Computed values

We ran ωB97X-D3(BJ) on the Si(CH3)2(OH)2 + H2O → Si(CH3)(OH)3 + CH4 TS (protolysis, gas phase) (singlet reaction channel) and found that its r(Si–C) for the bond being broken is 2.18 Å, its Mayer bond order of the breaking Si–C bond is 0.61, its r(H–O) for the bond being broken is 1.25 Å, its Mayer bond order of the breaking H–O bond is 0.41, its r_Si–O (forming bond) is 1.90 Å and its Mayer bond index for the forming Si-O bond is 0.72.

We ran ωB97X-D3(BJ) on the transition state of the gas-phase reaction CoCp2 + Si(OCH3)(OSiH3)3 → Co(CH3O)Cp + Si(OSiH3)3(cyclo[CHCHCHCHCH]) (doublet path, step 1 of 2; second reactant: a molecular model of a methoxy group; surface modeled: silica) (remark: another of the model's groups binds in the highest saddle, which may lie too low; spin-contaminated) and found that its Si–C distance (bond formed in the reaction) is 2.02 Å and its Si–C Mayer BO (bond made in the reaction) is 0.78.

When the transition state of the gas-phase reaction CoCp(CO)2 + SiF(OSiH3)3 → CoF(CO)2 + Si(OSiH3)3(cyclo[CHCHCHCHCH]) (triplet path, step 1 of 2; second reactant: a molecular model of a fluoride; surface modeled: silica) is calculated with ωB97X-D3(BJ) (remark: another of the model's groups binds in the highest saddle, which may lie too low), the Si–C distance (bond formed in the reaction) is 2.04 Å and the Si–C Mayer BO (bond made in the reaction) is 0.79.

When the transition state of the gas-phase reaction Ru(cyclo[CHCHCHCHN])(EtCp) + SiH(OSiH3)3 → RuH(cyclo[CHCHCHCHN]) + Si(OSiH3)3(cyclo[C(CH2CH3)CHCHCHCH]) (singlet path, step 2 of 2; second reactant: a molecular model of a hydride; surface modeled: silica) is calculated with ωB97X-D3(BJ), the Si–C distance (bond formed in the reaction) is 2.00 Å and the Si–C Mayer BO (bond made in the reaction) is 0.72.